LAK ΔSCF on r2SCAN geometries run on a-InGaZnO₄ cooled at a rate of 3 × 10¹² K/s, O atom (neighbours Ga at 1.86 Å (which has 5 O), In at 2.10 Å (5 O), In at 2.10 Å (5 O); 2.57 Å from the defect) at an O vacancy (charge 0; the missing O was bonded to 3 In and 1 Zn; nearest metals In at 1.4 Å, In at 2.0 Å, In at 2.7 Å, Zn at 2.7 Å and Ga at 3.1 Å) (remark: not checked against measurements; a learned potential made the glass; it may ionize in a larger cell) finished: core-level O 1s binding-energy shift (relative to its element's mean in the defect-free film) = -0.50 eV